DFT results

crystal & symmetry & method & calculated bandgap [eV] \\
\hline
RbO2H & Cmc21 & HSE & 4.73 \\